Relaxed structures from a DFT study of an N dangling bond (backed by two Si) near the interface of Si3N4 on the polar faces of Al0.25Ga0.75N

They can include metastable forms and reference structures, such as a clean host or a free molecule. Learned potentials proposed many of the starting structures, and made any amorphous part.

A reaction's end (Al20Ga55H22N146Si50, charge +1), relaxed in r2SCAN:
293
Lattice="11.4786 0 0 -0.4415 11.4701 0 -0.3003 -0.2072 23.7841" pbc="T T T"
H 7.274 10.328 0.02
N 10.193 1.207 0.482
N 0.036 6.641 0.543
N 9.169 4.416 0.682
N 6.987 1.989 0.786
N 3.831 2.723 0.842
N 0.744 3.53 0.846
N 6.084 5.035 0.772
N 2.122 8.907 0.843
N 10.559 9.691 0.822
N 4.302 11.088 0.781
N 3.097 5.813 0.948
N 8.299 7.381 0.918
N 5.239 8.051 0.911
N 1.633 0.426 0.951
N 7.465 10.431 1.006
Ga 8.737 2.507 1.246
Ga 10.135 7.868 1.331
Al 9.246 10.975 1.316
Ga 6.534 0.286 1.427
Ga 3.357 0.901 1.443
Al 0.402 1.687 1.361
Ga 5.686 3.197 1.404
Ga 10.946 4.882 1.402
Ga 7.832 5.582 1.446
Ga 1.787 7.058 1.374
Al 0.836 10.197 1.415
Ga 2.575 4.105 1.461
Al 4.758 6.279 1.452
Ga 6.982 8.641 1.542
Ga 3.898 9.339 1.498
N 9.224 10.946 3.234
N 0.356 1.763 3.277
N 8.787 2.525 3.255
N 10.961 4.856 3.314
N 10.099 7.852 3.292
N 0.858 10.086 3.328
N 6.524 0.215 3.375
N 3.489 0.963 3.391
N 5.659 3.33 3.362
N 2.574 4.064 3.409
N 7.822 5.557 3.369
N 4.821 6.339 3.374
N 1.733 7.122 3.374
N 3.895 9.331 3.425
N 6.944 8.623 3.452
Ga 1.682 0.454 3.921
Ga 10.094 1.25 3.941
Ga 6.995 2.023 3.931
Ga 9.199 4.297 3.95
Al 3.039 5.839 3.923
Ga 10.543 9.658 3.928
Ga 3.9 2.762 3.991
Ga 0.801 3.528 3.964
Al 6.085 5.067 3.973
Ga -0.036 6.62 3.99
Ga 8.329 7.353 3.975
Al 5.214 8.088 4.015
Al 2.135 8.865 3.996
Ga 7.453 10.443 3.968
Ga 4.342 11.152 4.037
N 1.694 0.47 5.902
N 10.094 1.236 5.896
N 6.987 1.968 5.905
N 3.893 2.757 5.941
N 0.773 3.555 5.922
N 9.251 4.312 5.902
N 6.105 5.054 5.86
N 2.998 5.853 5.852
N -0.032 6.569 5.943
N 8.333 7.371 5.913
N 5.19 8.141 5.899
N 2.164 8.862 5.901
N 10.532 9.662 5.882
N 7.42 10.466 5.923
N 4.368 11.14 5.996
Al 6.549 0.224 6.529
Ga 0.38 1.75 6.549
Ga 8.761 2.511 6.508
Ga 5.671 3.272 6.527
Ga 2.566 4.063 6.518
Al 10.981 4.814 6.519
Ga 7.872 5.569 6.494
Ga 4.773 6.33 6.516
Al 1.719 7.105 6.489
Ga 10.11 7.883 6.528
Ga 6.976 8.655 6.505
Al 3.892 9.375 6.525
Ga 0.827 10.15 6.542
Ga 9.207 10.925 6.542
Ga 3.454 0.971 6.566
N 6.54 0.229 8.441
N 10.993 4.801 8.418
N 7.826 5.566 8.432
N 1.727 7.107 8.381
N 3.923 9.341 8.425
N 0.413 1.712 8.526
N 8.759 2.515 8.452
N 5.633 3.299 8.491
N 2.611 4.018 8.487
N 4.828 6.326 8.479
N 10.104 7.92 8.473
N 6.944 8.64 8.455
N 0.84 10.195 8.52
N 9.207 10.923 8.499
N 3.426 1.005 8.56
Ga 9.199 4.326 9.023
Al 6.11 5.047 9.048
Ga -0.04 6.614 9.021
Ga 8.314 7.37 9.013
Al 5.225 8.098 9.03
Al 1.694 0.456 9.139
Ga 10.083 1.245 9.102
Ga 6.985 2.016 9.083
Al 3.906 2.781 9.083
Ga 0.839 3.529 9.127
Ga 3.021 5.828 9.084
Ga 2.15 8.866 9.11
Ga 7.426 10.42 9.093
Ga 4.333 11.132 9.058
Ga 10.553 9.698 9.186
N 9.195 4.33 10.947
N 6.129 5.013 10.947
N -0.016 6.656 10.944
N 8.341 7.395 10.924
N 5.21 8.099 10.919
N 10.07 1.304 11.047
N 3.915 2.775 11.01
N 2.967 5.851 11.035
N 1.674 0.454 11.092
N 7.049 2.008 11.052
N 0.821 3.504 11.134
N 2.18 8.818 11.082
N 7.415 10.433 11.065
N 4.293 11.057 11.052
N 10.556 9.765 11.21
Ga 3.466 0.97 11.468
Ga 10.966 4.883 11.519
Ga 6.496 0.22 11.63
Al 8.797 2.595 11.564
Ga 5.695 3.25 11.643
Ga 7.864 5.634 11.588
Ga 4.785 6.284 11.554
Ga 10.096 7.908 11.601
Ga 6.983 8.608 11.568
Al 3.924 9.259 11.616
Al 0.339 1.724 11.652
Al 1.668 7.078 11.672
Ga 2.596 4.08 11.78
Ga 9.128 11.035 11.761
Ga 0.93 10.105 11.878
H 0.229 1.499 13.23
H 3.73 1.202 13.365
N 8.972 2.945 13.373
N 10.796 5.214 13.442
N 6.98 8.28 13.447
N 6.145 0.3 13.491
N 8.078 5.772 13.507
N 5.012 6.126 13.451
N 1.396 7.155 13.544
N 9.992 7.828 13.494
N 2.988 4.274 13.642
N 4.061 8.707 13.561
N 5.518 3.117 13.733
N 9.005 0.019 13.764
N 1.577 9.837 13.817
H -0.004 4.55 13.854
Si 9.159 4.572 13.936
H 6.5 3.184 14.022
Si 8.396 7.424 14.007
Si 5.497 7.629 14.044
H 4.247 9.622 13.999
Si -0.215 6.849 14.113
Si 4.584 4.672 14.202
Si 4.988 1.326 14.256
H 0.485 2.663 14.291
Si 2.381 8.341 14.32
H 9.261 10.954 14.333
Si 9.031 1.722 14.538
Si 7.371 -0.124 14.573
N 0.593 3.431 14.965
Si 2.202 3.924 15.098
Si 0.887 10.588 15.118
N 1.526 0.794 15.377
N 7.588 1.393 15.427
N 9.251 4.32 15.599
N 10.664 10.648 15.552
N 3.395 2.687 15.661
N 8.462 7.886 15.71
N 6.517 10.203 15.748
N 4.555 0.4 15.761
N 10.226 1.867 15.752
N 5.686 7.666 15.756
N 4.702 4.823 15.938
N -0.379 6.807 15.867
Si 10.683 3.49 16.02
N 2.804 8.048 16.006
Si -0.059 0.797 16.166
Si 2.97 1.162 16.201
H 9.065 5.1 16.216
N 1.965 5.272 16.227
Si 7.026 8.621 16.277
H 7.845 1.259 16.404
Si 9.8 7.593 16.748
Si 4.52 3.338 16.827
Si 4.367 7.926 16.753
N 1.28 10.018 16.76
Si 5.213 10.843 16.774
H 6.336 2.054 16.89
Si 0.517 5.774 17.004
Si 3.447 5.4 17.051
Si -0.371 10.192 17.17
N 4.228 9.562 17.409
N -0.361 4.217 17.473
Si 2.495 9.151 17.468
N 5.637 2.333 17.572
H 6.819 6.042 17.68
N 2.531 1.379 17.818
N 10.286 8.918 17.805
N -0.13 0.316 17.883
N 9.404 6.43 17.933
N 6.826 0.126 18.014
N 3.468 3.996 18.026
N 4.058 6.699 17.954
N 7.072 8.791 17.992
H 1.954 0.658 18.226
N 0.613 6.764 18.439
Si 7.932 5.994 18.642
Si 7.357 10.373 18.734
Si 2.657 2.752 18.818
Si 10.073 3.895 18.892
Si 5.886 1.281 19.012
N 9.655 2.216 18.962
H 8.657 2.199 19.145
N 8.362 4.436 19.209
Si 10.571 6.521 19.222
N 2.102 8.852 19.202
Si 10.366 0.688 19.288
N 8.966 10.687 19.357
Si 10.097 9.302 19.508
Si 6.496 8.136 19.563
Si 4.27 6.286 19.684
N 4.967 -0.063 19.811
Si 1.602 7.272 19.808
N 1.296 3.035 19.85
N 10.933 4.991 19.927
N 3.829 2.3 19.964
N 5.417 4.905 20.012
N 2.563 5.864 20.134
N 7.493 6.87 20.088
N 4.89 7.93 20.124
N 6.414 2.489 20.213
N 9.894 7.772 20.171
N 6.632 9.763 20.17
Si 7.101 4.076 20.298
N 2.133 0.326 20.375
Si 1.708 10.069 20.446
Si 1.116 4.663 20.484
N -0.038 9.894 20.456
Si 4.899 3.371 20.618
Si 3.767 0.743 20.659
Si 4.773 9.738 20.664
Si 1.117 1.597 20.933
N 10.982 0.925 21.021
H -0.398 10.703 20.982
Si 8.688 7.375 21.322
N 0.7 7.373 21.42
H 0.159 8.238 21.378
N 3.131 9.885 21.536
Si 7.254 10.1 21.773
N 8.36 0.292 22.017
N 7.338 4.335 22.037
N 0.766 4.837 22.193
N 9.54 6.034 22.216
N 8.201 8.752 22.169
N 4.07 0.95 22.334
N 4.505 3.65 22.269
N 5.525 10.153 22.262
H 7.558 0.829 22.37
Si 9.803 1.258 22.392
N 1.664 2.302 22.411
N 10.101 3.04 22.382
H 5.46 6.147 22.394
Si -0.171 6.25 22.509
Si 8.951 4.411 22.692
Si 5.756 4.759 22.805
Si 4.046 10.834 22.817
Si 3.419 2.419 22.907
Si 0.363 3.357 22.908
H 1.898 8.682 23.606
H 10.211 9.462 23.581
H 7.942 7.332 23.691
H 4.967 7.903 23.674

A reaction's end (Al20Ga55H22N146Si50, charge +1), relaxed in r2SCAN under constraints:
293
Lattice="11.4786 0 0 -0.4415 11.4701 0 -0.3003 -0.2072 23.7841" pbc="T T T"
H 7.234 10.35 0.042
N 10.22 1.206 0.517
N 0.061 6.63 0.55
N 9.194 4.407 0.695
N 7.013 1.987 0.8
N 3.871 2.714 0.835
N 6.105 5.035 0.777
N 2.138 8.906 0.847
N 10.576 9.688 0.83
N 4.326 11.088 0.777
N 0.778 3.52 0.857
N 8.317 7.376 0.925
N 5.257 8.051 0.916
N 1.654 0.425 0.966
N 3.118 5.811 0.96
N 7.477 10.431 1.02
Ga 8.766 2.501 1.255
Ga 10.153 7.862 1.33
Al 9.261 10.975 1.321
Ga 6.551 0.291 1.444
Ga 3.38 0.902 1.439
Al 0.422 1.684 1.378
Ga 5.712 3.198 1.407
Ga 10.972 4.873 1.404
Ga 7.854 5.578 1.446
Ga 1.805 7.054 1.378
Al 0.851 10.195 1.419
Ga 2.606 4.096 1.455
Al 4.779 6.279 1.454
Ga 7.001 8.638 1.547
Ga 3.915 9.341 1.495
N 9.23 10.948 3.242
N 0.365 1.765 3.291
N 8.797 2.528 3.268
N 10.973 4.857 3.318
N 10.108 7.854 3.296
N 0.865 10.087 3.334
N 6.532 0.221 3.39
N 3.5 0.967 3.392
N 5.67 3.335 3.368
N 2.588 4.065 3.409
N 7.833 5.561 3.373
N 4.833 6.345 3.379
N 1.742 7.125 3.377
N 3.902 9.335 3.425
N 6.953 8.626 3.458
Ga 1.692 0.456 3.919
Ga 10.1 1.252 3.946
Ga 7.005 2.03 3.936
Al 3.049 5.842 3.917
Ga 10.548 9.66 3.929
Ga 3.911 2.766 3.991
Ga 0.813 3.533 3.964
Ga 9.209 4.302 3.951
Al 6.095 5.074 3.974
Ga -0.028 6.623 3.989
Ga 8.337 7.356 3.975
Al 5.221 8.094 4.016
Al 2.142 8.868 3.995
Ga 7.46 10.445 3.972
Ga 4.348 11.156 4.038
N 1.692 0.478 5.904
N 10.09 1.244 5.903
N 6.985 1.979 5.912
N 3.892 2.767 5.944
N 0.77 3.565 5.923
N 9.248 4.323 5.906
N 6.104 5.066 5.862
N 2.996 5.864 5.85
N -0.036 6.579 5.945
N 8.329 7.382 5.917
N 5.188 8.152 5.901
N 2.162 8.871 5.902
N 10.527 9.671 5.885
N 7.416 10.475 5.929
N 4.365 11.148 5.999
Al 6.545 0.235 6.527
Ga 0.376 1.761 6.544
Ga 8.759 2.524 6.508
Ga 5.67 3.285 6.525
Ga 2.562 4.075 6.511
Al 10.977 4.824 6.518
Ga 7.87 5.582 6.495
Ga 4.77 6.341 6.512
Al 1.715 7.114 6.485
Ga 10.105 7.892 6.529
Ga 6.973 8.665 6.508
Al 3.888 9.384 6.524
Ga 0.821 10.158 6.536
Ga 9.202 10.934 6.545
Ga 3.45 0.98 6.561
N 6.525 0.247 8.44
N 10.978 4.816 8.419
N 7.814 5.587 8.435
N 1.712 7.12 8.38
N 3.909 9.355 8.426
N 0.396 1.729 8.523
N 8.745 2.535 8.454
N 5.623 3.32 8.491
N 2.594 4.036 8.48
N 4.815 6.344 8.478
N 10.088 7.935 8.476
N 6.931 8.658 8.461
N 0.821 10.206 8.516
N 9.188 10.939 8.507
N 3.41 1.018 8.559
Ga 9.184 4.346 9.023
Al 6.098 5.07 9.047
Ga -0.057 6.629 9.018
Ga 8.299 7.389 9.02
Al 5.212 8.114 9.029
Ga 4.321 11.147 9.049
Al 1.672 0.469 9.123
Ga 10.065 1.263 9.1
Ga 6.972 2.034 9.078
Al 3.891 2.802 9.063
Ga 0.824 3.545 9.12
Ga 3.009 5.844 9.077
Ga 2.131 8.88 9.099
Ga 7.404 10.44 9.099
Ga 10.533 9.712 9.186
N 9.17 4.358 10.95
N 6.108 5.049 10.95
N -0.044 6.674 10.942
N 8.316 7.423 10.935
N 5.191 8.122 10.921
N 10.039 1.328 11.048
N 7.024 2.035 11.047
N 3.889 2.8 10.982
N 2.949 5.872 11.031
N 4.266 11.077 11.048
N 1.64 0.468 11.073
N 0.799 3.522 11.13
N 2.151 8.835 11.073
N 7.372 10.468 11.081
N 10.521 9.787 11.214
Ga 3.431 0.993 11.411
Ga 10.942 4.901 11.52
Ga 6.452 0.264 11.649
Al 0.313 1.74 11.642
Al 8.769 2.624 11.562
Ga 5.667 3.282 11.61
Ga 7.844 5.664 11.603
Ga 4.762 6.313 11.558
Ga 10.073 7.928 11.611
Ga 6.961 8.639 11.576
Al 3.894 9.277 11.594
Al 1.641 7.092 11.658
Ga 2.576 4.099 11.762
Ga 9.09 11.063 11.757
Ga 0.898 10.121 11.864
H 0.197 1.505 13.215
H 3.579 1.287 13.259
N 8.932 2.983 13.371
N 10.769 5.226 13.442
N 6.028 0.434 13.512
N 8.051 5.813 13.53
N 4.984 6.176 13.468
N 1.368 7.149 13.527
N 9.974 7.847 13.508
N 6.96 8.333 13.467
N 2.981 4.295 13.628
N 4.024 8.732 13.553
N 5.465 3.168 13.674
N 8.902 0.069 13.776
N 1.519 9.834 13.804
H -0.036 4.557 13.855
H 4.17 9.677 13.935
H 6.444 3.167 13.978
Si 9.132 4.605 13.951
Si 8.376 7.467 14.033
Si -0.238 6.854 14.118
Si 5.48 7.676 14.052
Si 4.772 1.455 14.2
Si 4.578 4.703 14.189
H 0.462 2.653 14.28
Si 2.335 8.339 14.299
H 9.133 10.976 14.346
Si 8.992 1.773 14.542
Si 7.258 0.014 14.583
N 0.583 3.42 14.952
Si 2.19 3.922 15.067
Si 0.792 10.571 15.096
N 1.398 0.788 15.356
N 7.558 1.474 15.464
N 4.279 0.288 15.557
N 3.437 2.599 15.565
N 9.248 4.334 15.605
N 10.577 10.615 15.561
N 8.445 7.963 15.738
N 10.176 1.875 15.762
N 5.673 7.732 15.772
N 6.357 10.304 15.756
N 4.723 4.749 15.929
N -0.382 6.804 15.869
Si 10.675 3.49 16.034
N 2.759 7.993 15.982
Si -0.159 0.765 16.191
Si 2.825 1.14 16.166
H 9.067 5.093 16.25
N 1.983 5.229 16.231
Si 7.008 8.704 16.32
Si 4.791 10.629 16.349
H 7.906 1.323 16.412
Si 4.314 7.854 16.743
N 1.236 9.988 16.716
H 6.32 1.867 16.842
Si 4.55 3.234 16.806
Si 9.801 7.598 16.769
Si 0.515 5.736 17.007
Si 3.471 5.321 17.053
Si -0.409 10.168 17.173
N 4.12 9.515 17.376
N 5.599 2.107 17.518
N -0.353 4.208 17.475
Si 2.382 9.059 17.45
H 6.827 6.092 17.701
N 2.478 1.37 17.791
N 10.321 8.881 17.848
N -0.141 0.271 17.885
N 9.406 6.42 17.927
N 4.055 6.649 17.936
N 3.505 3.905 17.985
N 7.102 8.946 18.009
H 1.819 0.694 18.163
N 0.631 6.727 18.438
N 7.489 0.52 18.46
H 8.269 1.227 18.507
Si 7.948 5.984 18.656
Si 2.669 2.709 18.83
Si 10.07 3.777 18.939
Si 7.562 10.437 18.894
N 9.74 2.167 19.033
Si 6.061 1.29 19.067
N 8.374 4.436 19.216
Si 10.584 6.459 19.214
N 2.1 8.81 19.191
Si 10.429 0.716 19.365
Si 6.56 8.172 19.546
N 9.152 10.618 19.512
Si 10.227 9.255 19.578
Si 4.301 6.297 19.685
N 5.097 -0.07 19.758
Si 1.612 7.229 19.82
N 1.336 3.007 19.873
N 10.95 4.943 19.929
N 3.848 2.297 19.966
N 5.431 4.939 20.007
N 2.601 5.842 20.119
N 7.539 6.901 20.081
N 4.937 7.965 20.06
N 6.393 2.541 20.234
N 9.97 7.718 20.195
N 6.728 9.757 20.226
Si 7.144 4.066 20.317
N 2.216 0.307 20.355
Si 1.79 10.053 20.45
Si 1.125 4.624 20.487
Si 3.863 0.728 20.614
Si 4.898 3.406 20.601
N 0.072 9.839 20.552
Si 4.868 9.748 20.669
Si 1.193 1.565 20.962
H -0.303 10.665 21.046
N 11.08 0.882 21.107
Si 8.743 7.354 21.335
H 0.255 8.223 21.428
N 0.765 7.339 21.452
N 3.225 9.889 21.505
Si 7.339 10.074 21.829
N 8.429 0.26 22.066
N 7.369 4.34 22.052
N 0.804 4.81 22.2
N 9.579 6.006 22.228
N 8.27 8.714 22.215
N 4.148 0.946 22.303
N 4.526 3.667 22.263
N 5.592 10.141 22.287
H 7.625 0.803 22.403
Si 9.866 1.24 22.415
N 1.727 2.286 22.432
N 10.141 3.022 22.407
H 5.491 6.152 22.402
Si -0.133 6.223 22.515
Si 8.986 4.392 22.703
Si 5.783 4.761 22.808
Si 4.109 10.839 22.813
Si 3.474 2.409 22.895
Si 0.406 3.332 22.916
H 1.907 8.674 23.609
H 10.22 9.456 23.59
H 7.964 7.341 23.697
H 4.988 7.901 23.679

A reaction's end (Al20Ga55H22N146Si50, charge +1), relaxed in r2SCAN:
293
Lattice="11.4786 0 0 -0.4415 11.4701 0 -0.3003 -0.2072 23.7841" pbc="T T T"
H 7.275 10.28 0.01
N 10.202 1.181 0.424
N 0.055 6.629 0.54
N 7.013 1.955 0.742
N 9.185 4.409 0.684
N 3.849 2.705 0.838
N 0.768 3.524 0.844
N 6.105 5.016 0.764
N 2.138 8.89 0.836
N 10.579 9.672 0.816
N 4.307 11.071 0.776
N 1.647 0.409 0.925
N 3.117 5.799 0.933
N 8.318 7.365 0.925
N 5.259 8.036 0.908
N 7.486 10.424 0.986
Al 0.428 1.675 1.347
Ga 8.74 2.514 1.261
Ga 10.156 7.85 1.341
Al 9.271 10.95 1.319
Ga 6.538 0.267 1.431
Ga 3.365 0.888 1.447
Ga 5.708 3.174 1.391
Ga 10.966 4.874 1.408
Ga 1.808 7.041 1.378
Al 0.857 10.181 1.414
Ga 2.603 4.096 1.469
Ga 7.843 5.57 1.457
Al 4.776 6.261 1.452
Ga 7 8.624 1.548
Ga 3.911 9.318 1.5
N 8.8 2.512 3.246
N 9.239 10.936 3.223
N 0.366 1.75 3.257
N 5.68 3.31 3.343
N 10.976 4.842 3.313
N 10.115 7.84 3.293
N 0.873 10.074 3.32
N 6.537 0.202 3.365
N 3.499 0.949 3.384
N 2.59 4.052 3.407
N 7.835 5.543 3.371
N 4.836 6.322 3.369
N 1.748 7.107 3.369
N 6.96 8.612 3.448
N 3.908 9.315 3.419
Ga 1.692 0.441 3.928
Ga 10.11 1.238 3.944
Ga 7.007 2.007 3.943
Al 3.054 5.826 3.935
Ga 10.561 9.645 3.934
Ga 3.917 2.748 3.991
Ga 0.816 3.513 3.968
Ga 9.214 4.286 3.959
Al 6.097 5.049 3.976
Ga -0.02 6.606 3.998
Ga 8.344 7.34 3.983
Al 5.227 8.072 4.017
Al 2.147 8.852 3.999
Ga 7.466 10.431 3.974
Ga 4.352 11.137 4.038
N 1.701 0.459 5.893
N 10.106 1.226 5.89
N 6.997 1.954 5.903
N 3.906 2.747 5.928
N 0.784 3.54 5.918
N 9.261 4.296 5.901
N 6.115 5.037 5.857
N 3.007 5.841 5.853
N -0.022 6.556 5.943
N 8.345 7.357 5.913
N 5.201 8.126 5.893
N 2.172 8.85 5.897
N 10.545 9.65 5.88
N 7.431 10.454 5.919
N 4.378 11.126 5.984
Al 6.556 0.209 6.537
Ga 8.771 2.496 6.519
Ga 5.678 3.256 6.541
Ga 2.579 4.048 6.527
Al 10.992 4.799 6.526
Ga 7.881 5.554 6.501
Ga 4.784 6.316 6.523
Al 1.73 7.093 6.498
Ga 10.122 7.872 6.537
Ga 6.985 8.64 6.509
Al 3.902 9.362 6.528
Ga 9.22 10.914 6.546
Ga 3.462 0.962 6.567
Ga 0.393 1.736 6.564
Ga 0.84 10.143 6.555
N 6.544 0.214 8.437
N 10.999 4.789 8.419
N 7.834 5.552 8.434
N 1.733 7.095 8.384
N 6.952 8.625 8.449
N 3.929 9.328 8.415
N 3.429 1.001 8.527
N 0.424 1.699 8.532
N 8.765 2.501 8.457
N 5.638 3.282 8.494
N 2.618 4.005 8.485
N 4.835 6.314 8.478
N 10.113 7.91 8.475
N 0.854 10.192 8.525
N 9.219 10.915 8.494
Ga 9.207 4.311 9.033
Ga -0.032 6.602 9.031
Ga 8.322 7.359 9.018
Al 5.229 8.09 9.032
Ga 10.095 1.235 9.115
Ga 6.988 1.996 9.097
Al 3.905 2.756 9.106
Ga 0.848 3.517 9.137
Al 6.114 5.032 9.053
Ga 3.027 5.814 9.092
Ga 2.16 8.856 9.117
Ga 7.435 10.407 9.087
Ga 4.315 11.133 9.068
Al 1.725 0.454 9.174
Ga 10.566 9.692 9.192
N 6.133 5.003 10.945
N 8.348 7.383 10.927
N 5.215 8.089 10.918
N 3.907 2.766 11.005
N 9.198 4.314 10.956
N 2.969 5.842 11.038
N -0.014 6.644 10.953
N 7.436 10.411 11.047
N 4.266 11.05 11.008
N 1.695 0.458 11.103
N 10.074 1.297 11.059
N 7.044 1.98 11.067
N 0.821 3.497 11.135
N 2.183 8.807 11.084
N 10.563 9.756 11.211
Ga 10.97 4.869 11.529
Ga 6.47 0.166 11.589
Al 8.79 2.58 11.583
Ga 5.675 3.232 11.63
Ga 7.864 5.622 11.583
Ga 4.787 6.274 11.554
Ga 10.102 7.903 11.604
Ga 6.987 8.598 11.565
Al 3.932 9.269 11.607
Ga 3.485 0.971 11.712
Al 0.356 1.71 11.66
Al 1.673 7.071 11.678
Ga 2.606 4.059 11.781
Ga 9.135 11.027 11.756
Ga 0.947 10.118 11.867
H 0.228 1.515 13.239
H 3.762 1.139 13.297
N 6.091 0.001 13.419
N 8.942 2.95 13.391
N 10.792 5.207 13.458
N 8.073 5.775 13.5
N 5.006 6.114 13.452
N 9.992 7.824 13.499
N 6.979 8.289 13.455
N 1.394 7.153 13.552
N 4.056 8.696 13.559
N 5.573 3.147 13.725
N 2.948 4.279 13.657
N 9.017 0.003 13.806
N 1.573 9.835 13.818
H 6.544 3.397 13.947
H -0.017 4.54 13.873
Si 9.145 4.571 13.936
H 4.261 9.632 13.949
Si 8.394 7.419 14.005
Si 5.487 7.622 14.04
Si -0.215 6.847 14.117
Si 4.553 4.66 14.205
H 0.435 2.656 14.293
Si 2.381 8.347 14.314
Si 5.588 1.342 14.43
H 9.315 10.976 14.355
Si 6.952 11.188 14.483
Si 8.828 1.726 14.568
N 0.546 3.388 15.009
N 7.247 1.388 15.142
Si 2.167 3.902 15.116
Si 0.888 10.606 15.107
N 1.517 0.808 15.377
N 10.661 10.653 15.534
N 9.198 4.329 15.607
N 3.363 2.743 15.71
N 8.461 7.86 15.717
N 4.647 0.464 15.767
N 10.081 1.842 15.781
N 5.684 7.657 15.756
N 6.585 10.183 15.791
N 4.705 4.843 15.94
N -0.385 6.804 15.875
Si 10.611 3.464 16.028
N 2.8 8.05 16.01
Si -0.108 0.816 16.127
Si 3.016 1.181 16.139
H 9.042 5.129 16.206
N 1.944 5.257 16.248
Si 7.031 8.592 16.286
Si 4.366 7.932 16.745
Si 4.536 3.354 16.828
Si 9.801 7.593 16.751
N 1.273 10.026 16.753
Si 5.256 10.865 16.766
H 6.422 2.073 16.92
Si 3.439 5.399 17.045
Si 0.497 5.761 17.005
Si -0.375 10.205 17.15
Si 2.503 9.171 17.445
N 4.24 9.577 17.391
N 11.07 4.213 17.474
N 5.695 2.377 17.576
H 6.808 6.055 17.695
N 2.587 1.353 17.79
N 10.278 8.935 17.804
N -0.154 0.321 17.863
N 6.834 0.124 18.034
N 9.401 6.447 17.953
N 4.054 6.702 17.951
N 7.081 8.772 18.006
N 3.497 4.014 18.055
H 2.012 0.625 18.186
H 8.805 2.141 18.405
N 0.605 6.758 18.448
Si 7.93 5.997 18.646
Si 7.359 10.367 18.724
Si 2.682 2.735 18.785
Si 10.065 3.899 18.91
Si 5.88 1.285 18.991
N 9.631 2.212 19.001
N 8.359 4.436 19.195
Si 10.571 6.523 19.234
N 2.102 8.863 19.192
Si 10.364 0.695 19.267
N 8.953 10.697 19.397
Si 10.094 9.31 19.502
Si 6.49 8.12 19.552
Si 4.271 6.263 19.663
N 4.963 -0.084 19.812
N 1.325 3.039 19.836
Si 1.609 7.279 19.793
N 3.855 2.283 19.944
N 10.935 4.984 19.941
N 5.437 4.885 20.015
N 2.567 5.867 20.129
N 7.492 6.867 20.104
N 4.886 7.918 20.121
N 6.432 2.449 20.241
N 9.894 7.785 20.184
N 6.619 9.756 20.165
Si 7.121 4.042 20.29
N 2.13 0.33 20.372
Si 1.696 10.072 20.432
Si 1.139 4.669 20.468
N -0.047 9.908 20.457
Si 3.768 0.736 20.648
Si 4.912 3.356 20.618
Si 4.728 9.718 20.632
Si 1.133 1.616 20.914
N 10.978 0.964 21.009
H -0.403 10.713 20.983
H 7.827 0.93 21.188
Si 8.693 7.36 21.32
N 0.707 7.384 21.413
H 0.163 8.245 21.37
N 3.11 9.87 21.534
Si 7.151 9.963 21.78
N 8.255 0.466 22.006
N 7.365 4.313 22.032
N 0.804 4.856 22.184
N 9.553 6.043 22.223
N 8.177 8.725 22.2
N 4.074 0.934 22.326
N 4.522 3.634 22.268
N 5.488 10.109 22.265
Si 9.886 1.349 22.404
N 1.683 2.308 22.401
N 10.149 3.088 22.389
H 5.484 6.132 22.388
Si -0.146 6.258 22.506
Si 8.968 4.427 22.699
H 7.618 0.812 22.756
Si 5.777 4.744 22.798
Si 4.012 10.814 22.816
Si 3.435 2.407 22.907
Si 0.416 3.387 22.911
H 1.912 8.66 23.599
H 10.249 9.446 23.576
H 7.958 7.302 23.698
H 4.982 7.882 23.671
